{"compound": "trigonal Ag₂Co₃", "space_group": "P3m1", "method": "PET-OMat-S (machine-learned potential)", "energy of formation [eV per atom]": 0.25}
{"compound": "monoclinic CuGeO₃", "space_group": "P2₁/c", "method": "PBEsol", "energy of formation [eV per atom]": -1.18}
{"compound": "Y3In3ZrTe8", "space_group": "R-3m", "method": "HSE06", "energy of formation [eV per atom]": -1.14}
{"compound": "V6CrOs5", "space_group": "Immm", "method": "HSE06", "energy of formation [eV per atom]": -0.32}
{"compound": "La2AlSi", "space_group": "P21/m", "method": "OFR2", "remark": "doubtful: it includes the strain energy of another functional's geometry", "energy of formation [eV per atom]": -0.64}
{"compound": "cubic Hf₃La₂O₉", "space_group": "I23", "method": "r2SCAN", "energy of formation [eV per atom]": -3.64}
{"compound": "CuRh5Al9", "space_group": "R3", "method": "PET-OMat-S (machine-learned potential)", "energy of formation [eV per atom]": -0.76}
{"compound": "KBH4", "space_group": "P42/nmc", "method": "MACE-MPA-0 (machine-learned potential)", "energy of formation [eV per atom]": -0.48, "experiment": "KBH4 (Fm-3m): formation enthalpy -227.4 kJ/mol (298 K)"}
{"compound": "monoclinic PtSbAs", "space_group": "P2₁/c", "method": "LDA", "remark": "doubtful: it includes the strain energy of another functional's geometry", "energy of formation [eV per atom]": -0.40}
{"compound": "tetragonal Ti₃Te₂", "space_group": "I4/mmm", "method": "HSE06+D3(BJ)", "remark": "doubtful: it includes the strain energy of another functional's geometry", "energy of formation [eV per atom]": -0.63}
{"compound": "orthorhombic Al₂Se₃", "space_group": "Cmc2₁", "method": "optB88-vdW", "energy of formation [eV per atom]": -0.91, "experiment": "Al2Se3 (phase not stated): formation enthalpy -540 kJ/mol (298 K)"}
{"compound": "Ir2Co", "space_group": "C2/m", "method": "HSE06", "remark": "doubtful: it includes the strain energy of another functional's geometry", "energy of formation [eV per atom]": -0.03}
{"compound": "tetragonal Al₂Cu₅Si", "space_group": "I4/mmm", "method": "MACE-MPA-0 (machine-learned potential)", "energy of formation [eV per atom]": -0.10}
{"compound": "monoclinic MgCd₂S₃", "space_group": "Cc", "method": "PBEsol", "energy of formation [eV per atom]": -0.88}
{"compound": "tetragonal AlRh₅Ti₄", "space_group": "P4/mmm", "method": "BEEF-vdW", "remark": "doubtful: it includes the strain energy of another functional's geometry", "energy of formation [eV per atom]": -0.80}
{"compound": "hexagonal Ga₂Au₂Sb", "space_group": "P6₃/mmc", "method": "PBEsol", "energy of formation [eV per atom]": -0.17}
{"compound": "MoReS4", "space_group": "C2/m", "method": "rev-vdW-DF2", "energy of formation [eV per atom]": -0.77}
{"compound": "monoclinic Cu₂Sr₃BaSi₄O₁₄", "space_group": "Cm", "method": "MACE-MPA-0 (machine-learned potential)", "energy of formation [eV per atom]": -2.72}
{"compound": "orthorhombic La₂SeSTe₄", "space_group": "Amm2", "method": "LDA", "remark": "doubtful: it includes the strain energy of another functional's geometry", "energy of formation [eV per atom]": -1.31}
{"compound": "trigonal Sn₆MgBa₂", "space_group": "P3̄m1", "method": "PBEsol", "energy of formation [eV per atom]": -0.51}
{"compound": "monoclinic SnSeS", "space_group": "Pc", "method": "rev-vdW-DF2", "energy of formation [eV per atom]": -0.33}
{"compound": "triclinic PdZr₂S₆", "space_group": "P1̄", "method": "PET-MAD-S 1.6 (machine-learned potential)", "remark": "doubtful: it relaxed to a cell whose proportions differ from the given one's by over 8%", "energy of formation [eV per atom]": -1.25}
{"compound": "tetragonal Ga₂AgRh₂", "space_group": "P4/mbm", "method": "HSE06", "remark": "doubtful: it includes the strain energy of another functional's geometry", "energy of formation [eV per atom]": -0.62}
{"compound": "tetragonal Mn₃Si₄", "space_group": "I4/mmm", "method": "PBEsol", "energy of formation [eV per atom]": -0.50}